First-principles data

We ran HISS on orthorhombic MoCoP (100) (Pnma, no. 62) (11.5 Å slab) and found that its calculated energy band gap is 0.0 eV. We ran MS2 on monoclinic SrSnS2 (Cm, no. 8) (remark: doubtful: it includes the strain energy of another functional's geometry) and found that its E_f is -1.4 eV atom⁻¹. We ran DFT (r2SCAN) on neutral v_{V} (site 2 of 2) in orthorhombic V3GaN (Cmcm, no. 63) (supercell size: 30 atoms) and found that its maximum host-atom displacement is 0.193 Å. We ran SCAN0 on Cu_{Ni} in cubic Ra2IrNiO6 (Fm-3m, no. 225) (1 in every 4 substituted) (remark: doubtful: the cell's symmetry or starting geometry may have kept it from a lower structure) and found that its calculated HOMO-LUMO gap is 0.000 eV. We ran DFT (PBEsol) on La_{Y} in cubic YHfCo4 (F-43m, no. 216) (1 in every 4 substituted) and found that its spin polarization P close to the Fermi level is -38.95 %. We ran PBEsol+DMFT on Re_{Co} in cubic Mn2CoAl (F-43m, no. 216) (1 in every 8 substituted) and found that its largest persistent d-electron local moment in the paramagnet is 3.250 Bohr magnetons and its maximum equal-time d-shell moment is 3.482 Bohr magnetons. We ran SevenNet-l3i5 (machine-learned potential) on the (11-20) face of rhombohedral rubidium hexafluoridobromate(V) (R-3m, no. 166) (7.8 Å slab) and found that its surface formation energy is 0.0 J/m^2. We ran hybrid DFT (HSE06) on a (110) film of Fr3Bi (thickness: approx. 10 Å) (remark: doubtful) and found that its electronic density of states near the Fermi level (within about 0.2 eV) is 0.492 states/eV per atom. We ran DFT (r2SCAN) on Zr_{Ti} (site 2 of 3) in hexagonal HfTi6SiC4 (P-6m2, no. 187) (1 in every 24 substituted) and found that its unit cell dimension a is 3.081 Å, its c-axis lattice parameter is 18.90 Å, its average distance from the impurity site to the 3 nearest atoms is 2.225 Å and its change in cell volume per atom is 1.008 %. When tetragonal Ni2HfGe2 (100) (P4/nmm, no. 129) (7.5 Å slab) is calculated with DFT (r2SCAN), the WF is 4.3 eV. We ran hybrid DFT (HSE06) on monoclinic diniobium pentoxide (C2/m, no. 12) (remark: doubtful: a label or description may not fit the structure that was computed) and found that its unit cell dimension a is 8.469 Å, its cell length b is 6.660 Å and its c-axis lattice parameter is 5.763 Å. When stannite copper cadmium tin selenide (I-42m, no. 121) is calculated with WC, the calculated max. energy gap near EF is 0.443 eV and the calculated HOMO-LUMO gap is 0.000 eV. Measurements on it find a band gap of 0.96 eV (tetragonal).